{"formula": "MoN", "sg": "F-43m", "xc": "PBE+D3(BJ)", "formation energy from the elements [eV per atom]": -0.10, "experiment": "MoN (phase not stated): formation enthalpy = -70 kJ/mol"}
{"formula": "monoclinic Ni2 Si3 Ta1 Ti2", "sg": "Pm, monoclinic", "xc": "DFT (LDA)", "remark": "doubtful: it includes the strain energy of another functional's geometry", "formation energy from the elements [eV per atom]": -0.45}
{"formula": "rock-salt SnSe", "sg": "Fm-3m", "xc": "DFT-PBE", "aggregate compressional wave velocity VP [km/s]": 3.865, "speed of sound (shear waves, polycrystal) [km/s]": 2.242, "Debye temperature (elastic) [K]": 244.8, "experiment": "SnSe (Pnma): transverse speed of sound = 1250 m/s (ultrasonic pulse echo); SnSe (orthorhombic distorted rock salt, Pnma): Debye temperature = 188 K (300 K); SnSe (α, Pnma): longitudinal speed of sound = 2717 m/s"}
{"formula": "cubic Pb1 Se4 Sn3", "sg": "Pm-3m, cubic", "xc": "PET-OMAD-S (machine-learned potential)", "volume [A^3/atom]": 26.8}